DFT results

## kesterite Cu2ZnGeS4 (I-4, tetragonal), Sc substituting for Zn, site fraction 1/5
TASK results
total spin moment per cell: 1 Bohr magnetons
maximum local spin moment: 0.309 Bohr magnetons